NaMn2AsO6 (#146) by r²SCAN+U → magnetization M 0.80 μB per atom